Q: What does r²SCAN+rVV10 give for the band of the Si-O stretch of OH bonded to Hf and Si (one mode per cell) at the reacting site before the step O-H* + O-HfCl3* → (O)2HfCl2* + HCl (earlier: HfCl4 binds at O-H and loses Cl as HCl) on amorphous SiO2 with 4.1 OH per nm² (1.5 nm² cell) (remark: one small patch, and a learned potential made the glass)?
A: The relative contribution of the named vibration to the band is 76 %.